Simulation summary

Calculations on interstitial C at the coincidence interface of Si-terminated CoSi2(111) with two sheets of graphene (one solute atom per 1.10 nm², matched at 3:7 surface cells, rotated by 10.9°, graphene strained by 0.1% and 0.1%) with rev-vdW-DF2 (remark: the same calculation in r2SCAN missed its lab check; an idealized interface, with no sites tried inside the graphene) yield a Rice-Wang ΔW_sep per solute, solute retained on the cleaved CoSi2 surface (< 0 embrittling) of -0.03 eV.
Calculations on Cu substituting for W at the (114)[1-10] symmetric tilt grain boundary in C11b WSi2 (one solute atom per 0.82 nm²) with RPBE (remark: not checked against measurements) yield an effect of solute on work of separation, per solute atom, Rice-Wang (positive = cohesion-enhancing, negative = embrittling), ground-state solute site on either fracture surface of -1.16 eV.
With GGA-PBEsol, we obtain for ruthenium at the Σ5 (001) twist grain boundary in face-centered cubic copper (one solute atom per 0.64 nm²) (remark: only its sign in r2SCAN was checked against measurements) an effect of solute on work of separation, per solute atom, Rice-Wang (positive = cohesion-enhancing, negative = embrittling), ground-state solute site on either fracture surface of 0.00 eV.
Calculations on Ru at the coincidence interface of Cu(111) with C-terminated 3C-SiC(-1-1-1) (one solute atom per 0.72 nm², matched at 13:9 surface cells, rotated by 13.9°, SiC strained by -1.4% and -1.4%) with GGA-PBEsol (remark: the same calculation in r2SCAN missed its lab check; an idealized interface, with no sites tried inside the SiC; includes a transfer of charge that parted faces wouldn't have) yield a Rice-Wang ΔW_sep per solute, solute retained on the cleaved SiC surface (< 0 embrittling) of -0.09 eV.
With r²SCAN, we obtain for O at the Σ5 (001) twist grain boundary in fcc Rh (one solute atom per 0.72 nm²) (remark: only its sign was checked against measurements) a Rice-Wang change in work of separation per solute atom, solute left in its as-cleaved position (negative if embrittling) of -1.82 eV and a ΔW_sep (solute at its as-cleaved surface site) of -0.40 J/m².
Calculations on Cu occupying Al sites at the coincidence-lattice interface of Al3Sc(111) against Ti-terminated TiN(111) (one solute atom per 0.87 nm², matched at 1:4 surface cells, rotated by 0°, TiN strained by -3.4% and -3.4%) with GGA-PBEsol (remark: the same calculation in r2SCAN missed its lab check; an idealized interface, with no sites tried inside the TiN; the conductor would break within itself first) yield a Rice-Wang ΔW_sep per solute, solute retained on the cleaved Al3Sc surface (< 0 embrittling) of 0.24 eV.
With GGA-PBEsol, we obtain for Ni segregant at the N-terminated Cu(111)/WC-type TaN(0001) coincidence interface (one solute atom per 0.66 nm², matched at 4:3 surface cells, rotated by 30°, TaN strained by -0.6% and -0.6%) (remark: the same calculation in r2SCAN missed its lab check; an idealized interface, with no sites tried inside the TaN; the fracture surfaces are metastable) a change in Griffith work of interfacial separation per solute atom (Rice-Wang, negative if embrittling), solute on the copper fracture surface of 0.20 eV.
Calculations on Au at the coincidence interface between Cu(111) and bcc Ta(110) (one solute atom per 0.78 nm², matched at 14:10 surface cells, rotated by 10.2°, Ta strained by 3.1% and -2.7%) with r²SCAN (remark: this method missed its lab check; an idealized interface, with no sites tried inside the Ta; the conductor would break within itself first) yield a change in Griffith work of interfacial separation per solute atom (Rice-Wang, negative if embrittling), solute on the tantalum fracture surface of -0.72 eV and a work of separation with solute minus that without, per area (solute on the Ta side of the fracture) of -0.15 J/m².
With r²SCAN, we obtain for B at the coincidence interface of Ru(0001) with Ti-terminated TiN(111) (one solute atom per 1.01 nm², matched at 16:13 surface cells, rotated by 13.9°, TiN strained by 0.3% and 0.3%) (remark: this method missed its lab check; an idealized interface, with no sites tried inside the TiN; the conductor would break within itself first) a Rice-Wang ΔW_sep per solute, solute retained on the cleaved TiN surface (< 0 embrittling) of 0.83 eV and a ΔW_sep (solute on the TiN fracture surface) of 0.13 J/m².
Calculations on Si-segregated Mo(001)/TiN(001) coincidence interface (one solute atom per 0.79 nm², matched at 8:9 surface cells, rotated by 45°, TiN strained by -0.7% and -0.7%) with RPBE (remark: the same calculation in r2SCAN missed its lab check; an idealized interface, with no sites tried inside the TiN) yield a change in Griffith work of interfacial separation per solute atom (Rice-Wang, negative if embrittling), solute on the molybdenum fracture surface of -0.04 eV.
Calculations on C at the Σ9 symmetric tilt boundary with GB plane (221) and tilt axis [1-10] in bcc Mo (one solute atom per 0.89 nm²) with r²SCAN (remark: only its sign was checked against measurements) yield a Rice-Wang change in work of separation per solute atom, solute left in its as-cleaved position (negative if embrittling) of 0.61 eV and a ΔW_sep (solute at its as-cleaved surface site) of 0.11 J/m².
Calculations on F at the Σ11 (113)[1-10] symmetric tilt grain boundary in fcc Ir (one solute atom per 0.86 nm²) with RPBE (remark: only its sign in r2SCAN was checked against measurements) yield an effect of solute on work of separation, per solute atom, Rice-Wang (positive = cohesion-enhancing, negative = embrittling), ground-state solute site on either fracture surface of -3.75 eV.
Calculations on oxygen incorporated interstitially at the coincidence phase boundary between (111)-oriented CoSi2 and (111)-oriented cubic (3C) SiC with each terminated by Si (one solute atom per 1.10 nm², matched at 9:13 surface cells, rotated by 13.9°, SiC strained by 1.5% and 1.5%) with RPBE (remark: the same calculation in r2SCAN missed its lab check; an idealized interface, with no sites tried inside the SiC; includes a transfer of charge that parted faces wouldn't have) yield a Rice-Wang ΔW_sep per solute, solute retained on the cleaved SiC surface (< 0 embrittling) of -1.21 eV.
Calculations on Ti occupying an interfacial Si site in the coincidence-matched Si-terminated CoSi2(111)/Ta-terminated WC-type TaN(0001) heterostructure (one solute atom per 0.86 nm², matched at 7:12 surface cells, rotated by 10.9°, TaN strained by -2.2% and -2.2%) with RPBE (remark: the same calculation in r2SCAN missed its lab check; an idealized interface, with no sites tried inside the TaN; the conductor would break within itself first) yield a Rice-Wang ΔW_sep per solute, solute retained on the cleaved CoSi2 surface (< 0 embrittling) of 0.33 eV.
With GGA-PBEsol, we obtain for Ti at the coincidence interface between Cu(111) and Ti-terminated TiN(111) (one solute atom per 0.66 nm², matched at 4:3 surface cells, rotated by 30°, TiN strained by -2.4% and -2.4%) (remark: the same calculation in r2SCAN missed its lab check; an idealized interface, with no sites tried inside the TiN; the conductor would break within itself first) a Rice-Wang ΔW_sep per solute, solute retained on the cleaved TiN surface (< 0 embrittling) of 1.04 eV.
Calculations on C segregant at the N-terminated Ir(111)/WC-type TaN(0001) coincidence interface (one solute atom per 1.02 nm², matched at 16:13 surface cells, rotated by 13.9°, TaN strained by 2.7% and 2.7%) with r²SCAN (remark: this method missed its lab check; an idealized interface, with no sites tried inside the TaN; the fracture surfaces are metastable) yield a Rice-Wang ΔW_sep per solute, solute retained on the cleaved TaN surface (< 0 embrittling) of 0.54 eV and a ΔW_sep (solute on the TaN fracture surface) of 0.08 J/m².